amorphous Ga-Zn oxide (Ga:Zn = 1:1), O atom (bonded to 2 Ga and 1 Zn; 3.44 Å from the defect) at interstitial H (charge -1; as a hydroxyl; nearest metals Zn at 2.2 Å, Zn at 2.5 Å, Ga at 2.7 Å, Ga at 2.8 Å and Ga at 3.0 Å) by r2SCAN (remark: not checked against measurements; a learned potential made the glass; metals trap two of the electrons; without the cell's charged background, about 0.2 eV higher per unit of positive charge; with the core hole its sign may differ) → initial-state ΔBE(O 1s) vs. the O mean in the defect-free film 0.09 eV, O 1s binding energy shift in the initial-state approximation, relative to the same atom without the defect -0.02 eV
amorphous Ga-Zn-O with Ga:Zn = 5:1, O atom (bonded to 3 Ga and 1 Zn; to 2 Ga and 1 Zn without the defect; 3.58 Å from the defect) at interstitial H (charge -1; as a hydroxyl; nearest metals Ga at 2.5 Å, Zn at 2.5 Å, Ga at 2.6 Å, Ga at 2.7 Å and Ga at 2.9 Å) by r2SCAN (remark: not checked against measurements; a learned potential made the glass; metals trap two of the electrons; without the cell's charged background, about 0.2 eV higher per unit of positive charge; with the core hole its sign may differ) → initial-state ΔBE(O 1s) vs. the O mean in the defect-free film -0.15 eV, O 1s binding energy shift in the initial-state approximation, relative to the same atom without the defect -0.15 eV
amorphous Ga-Zn oxide (Ga:Zn = 1:5), O atom (bonded to 1 Ga and 3 Zn; 3.75 Å from the defect) at interstitial H (charge -1; as a hydroxyl; nearest metals Zn at 2.3 Å, Zn at 2.3 Å, Zn at 2.4 Å, Zn at 2.4 Å and Zn at 2.5 Å) by r2SCAN (remark: not checked against measurements; a learned potential made the glass; it may ionize in a larger cell; metals trap two of the electrons, and in HSE06 such forms are almost never as stable as charge +1; includes a lasting rearrangement of the glass; without the cell's charged background, about 0.2 eV higher per unit of positive charge; with the core hole its sign may differ) → initial-state ΔBE(O 1s) vs. the O mean in the defect-free film 0.36 eV, O 1s binding energy shift in the initial-state approximation, relative to the same atom without the defect -0.10 eV
In-Ga-Zn oxide (amorphous, 2:3:1 metal atomic ratio), O atom (bonded to 2 In and 2 Ga; 3.33 Å from the defect) at an O vacancy with one H 6.0 Å away (charge -1; as H on metal; the missing O was bonded to 1 In and 2 Ga; the metals nearest to the vacant site are In at 2.0 Å, Zn at 2.3 Å, Ga at 2.5 Å, Ga at 3.0 Å and In at 3.1 Å) by r2SCAN (remark: not checked against measurements; a learned potential made the glass; it may ionize in a larger cell; metals trap two of the electrons, and in HSE06 such forms are almost never as stable as charge +1; without the cell's charged background, about 0.2 eV higher per unit of positive charge; with the core hole its sign may differ) → initial-state ΔBE(O 1s) vs. the O mean in the defect-free film -0.11 eV, O 1s binding energy shift in the initial-state approximation, relative to the same atom without the defect -0.06 eV